According to r²SCAN, LuNiC2 (Amm2, No. 38) has a magnetization M of 0.00 μ_B/atom.
According to r²SCAN, SrY2Rh9 (R-3m, No. 166) has a magnetization M of 0.00 μ_B/atom.
According to GGA-PBEsol, Nb2Se3 (P2_1/m, No. 11) has a magnetization M of 0.00 μ_B/atom.
According to r²SCAN+rVV10, Ca2C3 (C2/m, No. 12) has a magnetization M of 0.00 μ_B/atom.
At the r²SCAN level, pyrochlore Lu2Ti2O7 (Fd-3m) shows a magnetization M of 0.00 μ_B/atom.
According to r²SCAN, Sc2Sb (P4/nmm, No. 129) (remark: the magnetic order is undecided) has a magnetization M of 0.14 μ_B/atom.
According to r²SCAN+rVV10, Ca2SnS4 (Pnma) has a magnetization M of 0.00 μ_B/atom.
At the r²SCAN level, Ti4VBi2 (I4/mcm, No. 140) shows a magnetization M of 0.00 μ_B/atom.